Calculated properties

r2SCAN meta-GGA run on TiNbB2 (space group Amm2) finished: total magnetic moment per atom = 0.00 μB/atom
Boltzmann transport with scattering in proportion to the density of states (r2SCAN's bands fitted to HSE06's, with spin-orbit coupling) run on monoclinic K2SbAsS4 (space group Pc, No. 7), temperature: 600, bands: hse06, doping: 21 finished: Seebeck coefficient α with DOS-proportional scattering at an n-type doping level of 10²¹ cm⁻³ and 600 K = -68 uV/K, Seebeck coefficient at 600 K and a hole concentration of 10²¹ cm⁻³ with a scattering rate proportional to the density of states = 76 uV/K
r2SCAN+D4 run on rhombohedral Bi2Ga5 (space group R-3m, No. 166) finished: total magnetic moment per atom = 0.00 μB/atom
r2SCAN meta-GGA run on trigonal AlIn3Se4 (space group P3m1, No. 156) finished: atomic volume = 29.5 Å³/atom
Ziman's formula (on r2SCAN's electron-phonon coupling, with PBEsol's spin-orbit correction) run on hexagonal WC (space group P-6m2) finished: d ln ρ_e-ph/dT at T = 300 K (r2SCAN, SOC-corrected where applicable) = 0.529 % per K
the Bethe-Salpeter equation for an X-ray absorption spectrum (on r2SCAN's bands) run on rhombohedral SiSF8 (space group R3m, No. 160) finished: S K-edge XANES first-peak cross section (BSE) = 1.43 Mb
r2SCAN+U+rVV10 run on orthorhombic CuLuO3 (space group Pbcm, No. 57) finished: calculated E_P at the smallest direct gap = 0.01 eV, calculated absorption onset offset E_onset − E_g = 0.57 eV
r2SCAN meta-GGA run on Ni3ZnN (space group Pm-3m) finished: K_0 = 216 GPa